First-principles data

| Crystal | Symmetry | System | Method | Result |
|---|---|---|---|---|
| Li3SbS3 | R3m | - | r2SCAN with spin-orbit coupling | spin splitting at the bottom of the conduction band with the r2SCAN meta-GGA 156 meV; r2SCAN spin splitting at the valence band maximum 24 meV; valley splitting energy at the top of the valence band with the r2SCAN meta-GGA 24 meV |
| rhombohedral Ag3Rb2CsSb2 | R3m, no. 160 | element: Rb | r2SCAN, harmonic | single-axis r.m.s. atomic displacement √⟨u²⟩ of Rb at T = 298 K (r2SCAN meta-GGA) 0.234 Å |
| NaUO3F | R3m | - | HSE06 | calculated E_gap 3.55 eV |
| ErNb3C4 | P2/c | - | r2SCAN | D_calc 8.53 g/cc; formation energy with respect to competing phases 10 meV per atom; DOS at the Fermi level 0.32 per eV per atom |
| monoclinic HfBa3Sb2O9 | Cm, no. 8 | spin polarization neglected | r2SCAN | formation energy -2.68 eV per atom |
| CdAs2O6 | P-31m | - | r2SCAN | formation energy -1.40 eV per atom |
| hexagonal AlScCO | P63mc, no. 186 | - | DD-r2SCANH | energy by which the lowest direct gap exceeds the band gap with the DD-r2SCANH functional 1.27 eV |
| orthorhombic Nb3Sr2KO10 | Cmcm, no. 63 | - | r2SCAN | V/N 14.5 Å³/atom |